Computed values

When the gas-phase reaction TaH5 + H2S → TaH4(SH) + H2 is calculated with CCSD(T)//PBE0-D3(BJ) (remark: not checked against measurements; the reactants first form a complex; the barrier from the reactants' complex may be much higher), the Δ‡H (one step, 298 K, from separated reactants) is -13.0 kJ mol⁻¹.
We ran ωB97M-V//ωB97X-D3(BJ) on the gas-phase reaction HfCl4 + cyclo[CH2SiH2CH2SiH2] → Hf(CH2SiH2CH2SiH2Cl)Cl3 (second reactant: a molecular model of a carbosilane ring of two Si; surface modeled: a low-k organosilicate) (remark: not checked against measurements; another of the model's groups binds in the highest saddle, which may lie too low) and found that its 298 K activation enthalpy for the singlet channel measured from the separated-reactant asymptote is 93.6 kJ mol⁻¹.
When the gas-phase reaction WHBr3 → WBr2 + HBr is calculated with PBE0-D3(BJ) (remark: not checked against measurements; the products need a change of spin), the single-step barrier height in enthalpy at 298 K is 310.3 kJ mol⁻¹ and the entropy of activation at 298 K and 1 bar (one step) is 24 J/(mol K).
When the gas-phase reaction WF6 + cyclo[OSiH2OSiH2OSiH2OSiH2] → W(OSiH2OSiH2OSiH2OSiH2F)F5 (second reactant: a molecular model of a siloxane ring of four Si; surface modeled: silica) is calculated with PBE0-D3(BJ)//ωB97X-D3(BJ) (remark: not checked against measurements; part of the path wasn't followed, so the barrier may be higher), the 298 K activation enthalpy for the singlet channel measured from the separated-reactant asymptote is 78.1 kJ mol⁻¹.
When the gas-phase reaction TaO(NMe2)3 → Ta(O)H(NMe2)2 + MeN=CH2 is calculated with ωB97M(2)//PBE0-D3(BJ) (remark: not checked against measurements), the single-step barrier height in enthalpy at 298 K is 193.7 kJ mol⁻¹.
When the gas-phase reaction Sc(OMe)3 + H2O → Sc(OH)(OMe)2 + MeOH is calculated with PBE0-D3(BJ) (remark: not checked against measurements; the saddle lies below the separated products; the reactants first form a complex; the barrier from the reactants' complex may be much higher), the Δ‡H (one step, 298 K, from separated reactants) is -71.8 kJ mol⁻¹ and the activation entropy at 298 K and 1 bar for a single step, relative to separated reactants is -163 J/(mol K).
We ran PBE0-D3(BJ) on the gas-phase reaction TiHI3 → TiI2 + HI (remark: not checked against measurements; the saddle lies below the separated products; the functionals disagree widely; the products need a change of spin) and found that its single-step barrier height in enthalpy at 298 K is 179.0 kJ mol⁻¹ and its entropy of activation at 298 K and 1 bar (one step) is 29 J/(mol K).
When the gas-phase reaction As(NEt2)3 → AsH(NEt2)2 + EtN=CHMe is calculated with ωB97M(2)//PBE0-D3(BJ) (remark: not checked against measurements), the single-step barrier height in enthalpy at 298 K is 307.4 kJ mol⁻¹.
When the gas-phase abstraction Nb((CH3)3CN)(N(CH3)2)3 + H → Nb((CH3)3CN)(CH3NCH2)(N(CH3)2)2 + H2 is calculated with r²SCAN-D4//ωB97X-D3(BJ) (remark: the same calculation in ωB97M-V missed its lab check on activation energies), the H(TS) − H(separated reactants) at 298 K on the doublet (S = 1/2) surface is -19.3 kJ mol⁻¹.
We ran PBE0-D3(BJ) on the gas-phase reaction InMe2(dmp) + H2O → InMe2(OH) + NMe2Pr (dmp: 3-dimethylaminopropyl) (remark: not checked against measurements; the barrier from the reactants' complex may be much higher) and found that its Δ‡H (one step, 298 K, from separated reactants) is 66.6 kJ mol⁻¹ and its activation entropy at 298 K and 1 bar for a single step, relative to separated reactants is -155 J/(mol K).
When the gas-phase reaction Ti(nBu)(NMe2)3 → TiH(NMe2)3 + C4H8 (C4H8: 1-butene) is calculated with ωB97M-V (remark: not checked against measurements), the single-step barrier height in enthalpy at 298 K is 147.3 kJ mol⁻¹, the one-step Gibbs energy of the transition state relative to the reactants at 298 K and 1 bar is 153 kJ mol⁻¹, the one-step Gibbs energy of the transition state relative to the reactants at 500 K and 1 bar is 156 kJ mol⁻¹, the one-step Gibbs energy of the transition state relative to the reactants at 700 K and 1 bar is 158 kJ mol⁻¹ and the entropy of activation at 298 K and 1 bar (one step) is -18 J/(mol K).
When the gas-phase proton-transfer reaction IrF6 + N2H4 → Ir(NH2NH)F5 + HF is calculated with PBE0-D3(BJ)//ωB97X-D3(BJ) (remark: the same calculation in ωB97M-V missed its lab check on activation energies; strong spin-orbit coupling is left out), the enthalpy of activation at 298 K relative to the separated reactants on the quartet path is -37.4 kJ mol⁻¹.
We ran CCSD(T)//PBE0-D3(BJ) on the gas-phase reaction TeH(iPr) → Te + C3H8 (remark: not checked against measurements; the products need a change of spin) and found that its single-step barrier height in enthalpy at 298 K is 155.5 kJ mol⁻¹.
We ran ωB97M-V//PBE0-D3(BJ) on the gas-phase reaction MoCl4 + SiH4 → MoHCl3 + SiH3Cl (remark: not checked against measurements; oxidative addition wasn't searched) and found that its Δ‡H (one step, 298 K, from separated reactants) is 94.3 kJ mol⁻¹, its one-step free-energy barrier at T = 298 K and p = 1 bar, measured from the isolated reactants is 133 kJ mol⁻¹, its one-step free-energy barrier at T = 500 K and p = 1 bar, measured from the isolated reactants is 160 kJ mol⁻¹ and its one-step free-energy barrier at T = 700 K and p = 1 bar, measured from the isolated reactants is 187 kJ mol⁻¹.
When the gas-phase reaction Bi(NiPr2)3 → Bi(NHiPr)(NiPr2)2 + propene is calculated with ωB97M(2)//PBE0-D3(BJ) (remark: not checked against measurements), the single-step barrier height in enthalpy at 298 K is 238.4 kJ mol⁻¹.
We ran r²SCAN-D4//PBE0-D3(BJ) on the gas-phase reaction SiHMe3 + HF → SiMe3F + H2 (remark: not checked against measurements; the barrier from the reactants' complex may be much higher) and found that its Δ‡H (one step, 298 K, from separated reactants) is 96.1 kJ mol⁻¹.
When the gas-phase reaction TeH(iPr) → TeH2 + propene is calculated with r²SCAN-D4//PBE0-D3(BJ) (remark: not checked against measurements), the single-step barrier height in enthalpy at 298 K is 170.6 kJ mol⁻¹.
We ran PBE0-D3(BJ) on the gas-phase reaction BCl2(NEtMe) → BCl2(NHMe) + C2H4 (remark: not checked against measurements) and found that its single-step barrier height in enthalpy at 298 K is 336.0 kJ mol⁻¹ and its entropy of activation at 298 K and 1 bar (one step) is 12 J/(mol K).
When the gas-phase reaction Al(NEtMe)3 → AlH(NEtMe)2 + MeN=CHMe is calculated with PBE0-D3(BJ) (remark: not checked against measurements; the saddle lies below the separated products), the single-step barrier height in enthalpy at 298 K is 146.5 kJ mol⁻¹ and the entropy of activation at 298 K and 1 bar (one step) is -8 J/(mol K).
When the gas-phase reaction PH2(tBu) + H2O → PH(tBu)(OH) + H2 is calculated with PBE0-D3(BJ) (remark: not checked against measurements; the barrier from the reactants' complex may be much higher), the Δ‡H (one step, 298 K, from separated reactants) is 243.4 kJ mol⁻¹ and the activation entropy at 298 K and 1 bar for a single step, relative to separated reactants is -151 J/(mol K).
When the gas-phase ligand exchange SiCl4 + SiH2I2 → SiCl3I + SiH2ClI is calculated with ωB97M-V//ωB97X-D3(BJ) (remark: not checked against measurements), the 298 K activation enthalpy for the singlet channel measured from the separated-reactant asymptote is 183.2 kJ mol⁻¹.
We ran ωB97M-V//ωB97X-D3(BJ) on the gas-phase reaction Si(CH3)2(N(CH3)2)2 + Si(O)(OSiH3)3 → Si(CH2)(CH3)(N(CH3)2)2 + Si(OH)(OSiH3)3 (second reactant: a molecular model of a non-bridging oxygen, which is an Si-O radical; surface modeled: silica) (remark: not checked against measurements) and found that its H(TS) − H(separated reactants) at 298 K on the doublet (S = 1/2) surface is -25.4 kJ mol⁻¹.
When the gas-phase abstraction Ru(chd)(CO)3 + CH3 → Ru(cyclo[CH2CHCHCHCHCH])(CO)3 + CH4 (chd: 1,3-cyclohexadiene) is calculated with PW6B95-D3(BJ)//ωB97X-D3(BJ) (remark: the same calculation in ωB97M-V missed its lab check on activation energies), the H(TS) − H(separated reactants) at 298 K on the doublet (S = 1/2) surface is 22.3 kJ mol⁻¹.
When the gas-phase reaction MoO2Br2 + SiH(OSiH3)3 → Mo(OSi(OSiH3)3)(OH)Br2 (second reactant: a molecular model of a hydride; surface modeled: silica) is calculated with r²SCAN-D4//ωB97X-D3(BJ) (remark: not checked against measurements), the 298 K activation enthalpy for the singlet channel measured from the separated-reactant asymptote is 152.8 kJ mol⁻¹.
When the gas-phase reaction BH2(NH2) → BH + NH3 is calculated with ωB97M(2)//PBE0-D3(BJ) (remark: not checked against measurements; the saddle lies below the separated products; the program warned about an electronic state), the single-step barrier height in enthalpy at 298 K is 462.0 kJ mol⁻¹.
When the gas-phase reaction Se(OtBu)2 + H2O → Se(OH)(OtBu) + tBuOH is calculated with CCSD(T)//PBE0-D3(BJ) (remark: not checked against measurements; the barrier from the reactants' complex may be much higher), the Δ‡H (one step, 298 K, from separated reactants) is 138.9 kJ mol⁻¹.
When the gas-phase reaction SiH3Cl + NH3 → SiH2Cl(NH2) + H2 is calculated with r²SCAN-D4//PBE0-D3(BJ) (remark: not checked against measurements; the barrier from the reactants' complex may be much higher), the Δ‡H (one step, 298 K, from separated reactants) is 120.0 kJ mol⁻¹.
We ran r²SCAN-D4//PBE0-D3(BJ) on the gas-phase reaction Ca(iPr-amd)2 + H2O → Ca(OH)(iPr-amd) + HiPr-amd (iPr-amd: N,N'-diisopropylacetamidinato) (remark: not checked against measurements; the saddle lies below the separated products; the reactants first form a complex; the barrier from the reactants' complex may be much higher) and found that its Δ‡H (one step, 298 K, from separated reactants) is -80.7 kJ mol⁻¹.
We ran CCSD(T)//PBE0-D3(BJ) on the gas-phase reaction InMe2(NHEt) → InMe2(NH2) + C2H4 (remark: not checked against measurements) and found that its single-step barrier height in enthalpy at 298 K is 265.2 kJ mol⁻¹.
We ran PBE0-D3(BJ)//ωB97X-D3(BJ) on the gas-phase reaction Si(CH3)2(N(CH3)2)2 + cyclo[OSiH2OSiH2] → Si(CH3)2(N(CH3)2)(OSiH2OSiH2N(CH3)2) (second reactant: a molecular model of a siloxane ring of two Si; surface modeled: silica) (remark: not checked against measurements) and found that its 298 K activation enthalpy for the singlet channel measured from the separated-reactant asymptote is 7.0 kJ mol⁻¹.
We ran r²SCAN-D4//ωB97X-D3(BJ) on the gas-phase abstraction Si(CH3)3(N(CH3)2) + H → Si(CH3)3(N(CH2)(CH3)) + H2 (remark: the same calculation in ωB97M-V missed its lab check on activation energies) and found that its H(TS) − H(separated reactants) at 298 K on the doublet (S = 1/2) surface is -22.3 kJ mol⁻¹.
We ran ωB97M-V//PBE0-D3(BJ) on the gas-phase reaction PF3 + H2O → PF2(OH) + HF (remark: not checked against measurements; the barrier from the reactants' complex may be much higher) and found that its Δ‡H (one step, 298 K, from separated reactants) is 131.8 kJ mol⁻¹, its one-step free-energy barrier at T = 298 K and p = 1 bar, measured from the isolated reactants is 175 kJ mol⁻¹, its one-step free-energy barrier at T = 500 K and p = 1 bar, measured from the isolated reactants is 204 kJ mol⁻¹ and its one-step free-energy barrier at T = 700 K and p = 1 bar, measured from the isolated reactants is 233 kJ mol⁻¹.